Calculated properties

## AlTi2N [P63/mmc], interstitial carbon diffusion, at rest C takes a site of N and pushes that atom out, at the highest saddle for diffusion within the (001) plane, C next to 3 Al and 2 Ti
r²SCAN results
shortest carbon-aluminum distance: 1.93 Å
shortest carbon-titanium distance: 2.24 Å
distance from C to the nearest ideal Al lattice site: 1.50 Å
C jump distance: 1.93 Å